{"formula": "H₄MnO₂Cl₂", "sg": "C2/m", "xc": "HSEsol", "computed bandgap energy [eV]": 4.89}
{"formula": "Ta2Nb4AsP5", "sg": "Imm2", "case": "+1.5% biaxial strain in the (001) plane", "xc": "GGA-PBEsol", "computed bandgap energy [eV]": 0.00}
{"formula": "Laves phase CsBi₂", "sg": "Fd3̄m", "xc": "r²SCAN", "enthalpy of formation [eV per atom]": -0.35}
{"formula": "HfSi₄C₅", "sg": "I4̄", "xc": "PET-MAD-S 1.6 (machine-learned potential)", "bulk modulus [GPa]": 204}
{"formula": "Pt₄Bi₇Sb", "sg": "R3", "case": "sheared by +5.4% between the [11̄00] and [112̄0] axes", "xc": "GGA-PBE", "mean nearest-neighbour distance [Å]": 2.776, "d_min(Pt–first shell) [Å]": 2.706, "maximum first-shell bond length around platinum [Å]": 2.911}
{"formula": "Li₃TaO₄", "sg": "Pmn2₁", "case": "under uniaxial strain of +1% in the [001] direction", "xc": "rSCAN", "electron band mass [m₀]": 0.69}
{"formula": "Hf₂Ti₂VN₅", "sg": "I4mm", "xc": "GGA-PBEsol", "a-axis length [Å]": 3.056, "unit-cell edge length c [Å]": 21.65, "calculated density [g/cm³]": 9.424, "mean nearest-neighbour distance [Å]": 2.097}
{"formula": "ordered CdS₀.₄Se₀.₂Te₀.₄", "sg": "R3m", "case": "under uniaxial strain of -2.25% in the [0001] direction", "xc": "r²SCAN", "E_strained − E_unstrained [meV atom⁻¹]": 2.770, "stress along the uniaxial loading direction (positive for tension) [GPa]": -1.302}